Calculated properties

Crystal, Space group, Functional, Remark, Result
orthorhombic SrLuAuS3 (strontium lutetium gold sulfide), #63, DFT-HSE06, -, calculated band-gap energy 2.62 eV
tetragonal Fe-Ru-Al compound Fe2RuAl3, #123, DFT-HSE06, doubtful: it relaxed to a cell whose proportions differ from the given one's by over 8%, formation energy from the elements -0.41 eV per atom
tetragonal YVO4 (yttrium vanadium oxide), #125, DFT-PBEsol, -, formation energy from the elements -3.02 eV per atom
orthorhombic Er-Co-Ag compound ErCoAg, #74, PET-OMat-S (machine-learned potential), -, lowest Γ-point phonon frequency excluding acoustic modes (imaginary reported as negative) 26.60 cm-1